Computed values

According to GGA-PBEsol, WCd2MgO6 in No. 146 (remark: doubtful) has a mean distance from the Cd site to its first shell of neighbours of 2.286 Å.